ZnSiAs₂ (#160), pressure: 3 GPa / r²SCAN / length of lattice vector a 3.906 Å / cell parameter along the c axis 19.02 Å / density 4.823 g/cm^3 / average distance from each atom to its closest neighbor 2.331 Å / shortest Zn–neighbor distance in the first coordination shell 2.341 Å / first-shell Zn bond distance (max.) 2.481 Å [measured: ZnSiAs2 (chalcopyrite, I-42d) at ambient pressure: density 4.7 g/cm³]
Rh₃Zn₂Sb (#164) / HSE / bulk modulus 190 GPa